Computed values

We ran HSE06 hybrid DFT on orthorhombic NbMoPtAl<sub>5</sub> in #25 and found that its formation energy per atom is -0.6 eV atom⁻¹.
When hexagonal K₂CeF₆ in P6̄2m is calculated with DFT (PBEsol), the formation energy per atom is -3.4 eV atom⁻¹.
When orthorhombic NiFe<sub>3</sub>O<sub>6</sub> in #65 is calculated with HSE06 hybrid DFT (remark: not the ground state; doubtful: it includes the strain energy of another functional's geometry), the formation energy per atom is -1.2 eV atom⁻¹.
We ran DFT-LDA on Sr2LiAuO4 in P4/mmm and found that its formation energy per atom is -2.4 eV atom⁻¹.
When tetragonal TiZrCN in #99 is calculated with PET-OMat-S (machine-learned potential), the formation energy per atom is -1.3 eV atom⁻¹.
We ran SCAN on orthorhombic Au<sub>2</sub>CdPbS<sub>4</sub> in #31 (remark: doubtful: it includes the strain energy of another functional's geometry) and found that its formation energy per atom is -0.2 eV atom⁻¹.
We ran r2SCAN meta-GGA on trigonal MgTlO<sub>6</sub>Br in #149 (remark: doubtful: two programs disagree under PBEsol) and found that its formation energy per atom is -0.6 eV atom⁻¹.
We ran DFT (PBEsol) on monoclinic Ag<sub>2</sub>SiSe<sub>3</sub> in #9 and found that its formation energy per atom is -0.2 eV atom⁻¹.